Computed values

At the r²SCAN level, Fe4HfAs2 (No. 136) shows a calculated band gap of 0.00 eV.

According to r²SCAN0, LaNa5O4 (No. 59) has a calculated band gap of 4.39 eV.

At the HSE level, GaAgO2 (No. 122) shows a calculated band gap of 1.61 eV. Measurements on GaAgO2 (α, R-3m) find a band gap of 2.4 eV.

According to HSE, Si2O3I2 (Ccc2) has a calculated band gap of 4.94 eV.